Simulation summary

Formula	Space group	Theory	Result
lithium hafnium iron arsenide (LiHfFeAs)	F-43m	r²SCAN+rVV10	G-modulus 82 GPa; Young's modulus 210 GPa
ZrOsTe	F-43m	r²SCAN+rVV10	formation energy -0.5 eV atom⁻¹
Ac2Te3S2	C2	r²SCAN	G-modulus 13 GPa; Young's modulus 35 GPa
thallium yttrium oxide (TlYO2)	R-3m	r²SCAN+rVV10	formation energy -2.6 eV atom⁻¹